DFT results

Formula; Symmetry; Case; Method; Remark; Result
hexagonal GaBNAs; P-6m2; (0001) plane strained biaxially by +1%, remaining dimensions unchanged; PBE+D3(BJ); -; energy relative to the unstrained cell 4.594 meV/atom
hexagonal LiBC; P63/mmc; +0.5% [1-100] uniaxial strain; DFT (PBE); -; "energy relative to the unstrained cell 0.328 meV/atom; uniaxial stress, positive in tension 3.093 GPa"
rock-salt TiN; Fm-3m; -1.2% uniaxial strain along [110]; SevenNet-0 (machine-learned potential); -; "energy relative to the unstrained cell 1.312 meV/atom; uniaxial stress, positive in tension -3.658 GPa"
ZnSe; -; (001) plane strained biaxially by +2.4%, remaining dimensions unchanged; Stillinger-Weber (force field); -; "energy relative to the unstrained cell 11.70 meV/atom; mean in-plane stress, positive in tension 3.393 GPa"
tetragonal TiSi2C3; I-4m2; (001) in-plane biaxial strain of -1%; PET-OMAD-S (machine-learned potential); -; "energy relative to the unstrained cell 2.325 meV/atom; mean in-plane stress, positive in tension -3.364 GPa"
Ag; Fm-3m; -2% biaxial strain in the (001) plane; PET-OMat-S (machine-learned potential); -; "energy relative to the unstrained cell 3.145 meV/atom; mean in-plane stress, positive in tension -1.387 GPa"
NaNO2; Imm2; -1% biaxial strain in the (010) plane; DFT (PBEsol); -; "energy relative to the unstrained cell 0.744 meV/atom; mean in-plane stress, positive in tension -0.539 GPa"
InP; -; -1.5% [001] uniaxial strain; GFN1-xTB (tight binding); -; "energy relative to the unstrained cell 0.861 meV/atom; uniaxial stress, positive in tension -0.696 GPa"
tetragonal rutile SnO2; -; (001) in-plane biaxial strain of +0.75%; rigid-ion Morse (force field); -; "energy relative to the unstrained cell 1.717 meV/atom; mean in-plane stress, positive in tension 3.007 GPa"
tetragonal GaBAs2; P-4m2; (001) in-plane biaxial strain of +1.2%; DFT (r2SCAN); -; "energy relative to the unstrained cell 2.991 meV/atom; mean in-plane stress, positive in tension 2.197 GPa"
rhombohedral InGaN2; R3m; +3% [0001] uniaxial strain; MACE-MPA-0 (machine-learned potential); -; "energy relative to the unstrained cell 9.290 meV/atom; uniaxial stress, positive in tension 7.311 GPa"
tetragonal LaIrSi3; I4mm; (001) in-plane biaxial strain of -2%; PET-OMat-S (machine-learned potential); -; "energy relative to the unstrained cell 9.845 meV/atom; mean in-plane stress, positive in tension -4.511 GPa"
tetragonal Sc2AlN3; I4/mmm; +3% [001] uniaxial strain; PET-OMAD-S (machine-learned potential); -; "energy relative to the unstrained cell 8.495 meV/atom; uniaxial stress, positive in tension 8.361 GPa"
AlH3; R-3c; +2% biaxial strain in the (10-10) plane, other dimensions held; MACE-MPA-0 (machine-learned potential); -; "energy relative to the unstrained cell 2.653 meV/atom; mean in-plane stress, positive in tension 2.260 GPa"
TiP-type ZrAs; -; (0001) in-plane biaxial strain of +3.6%; MACE-MPA-0 (machine-learned potential); -; "energy relative to the unstrained cell 24.48 meV/atom; mean in-plane stress, positive in tension 5.051 GPa"
anti-La2O3-type Mg3Sb2; -; (0001) in-plane biaxial strain of -3%; SevenNet-l3i5+D3(BJ) (machine-learned potential); -; "energy relative to the unstrained cell 13.33 meV/atom; mean in-plane stress, positive in tension -2.938 GPa"
CaF2-type PtAl2; -; (110) in-plane biaxial strain of +4.5%; DFT (r2SCAN); doubtful; energy relative to the unstrained cell 29.76 meV/atom
tetragonal TiSiO4; I-4m2; +2.4% strain along [110], no Poisson relaxation; PET-OMat-S (machine-learned potential); -; "energy relative to the unstrained cell 5.639 meV/atom; uniaxial stress, positive in tension 7.167 GPa"
AlB2-type YB2; -; (0001) plane strained biaxially by -3.6%, remaining dimensions unchanged; MACE-MPA-0 (machine-learned potential); -; "energy relative to the unstrained cell 42.84 meV/atom; mean in-plane stress, positive in tension -16.81 GPa"
cubic BAs; F-43m; +0.75% biaxial strain in the (001) plane; GFN1-xTB (tight binding); -; "energy relative to the unstrained cell 1.481 meV/atom; mean in-plane stress, positive in tension 2.364 GPa"
GaAs; -; (001) plane strained biaxially by -3%, remaining dimensions unchanged; GFN1-xTB (tight binding); -; "energy relative to the unstrained cell 17.81 meV/atom; mean in-plane stress, positive in tension -4.329 GPa"
low quartz (SiO2); -; (0001) in-plane biaxial strain of -1.5%; PBE+D3; -; "energy relative to the unstrained cell 1.653 meV/atom; mean in-plane stress, positive in tension -1.520 GPa"
InN; -; (0001) in-plane biaxial strain of +1.5%; DFT (PBE); -; "energy relative to the unstrained cell 5.201 meV/atom; mean in-plane stress, positive in tension 3.338 GPa"
c-BP; -; +1.5% strain along [111], no Poisson relaxation; MACE-MPA-0 (machine-learned potential); -; "energy relative to the unstrained cell 2.734 meV/atom; uniaxial stress, positive in tension 4.950 GPa"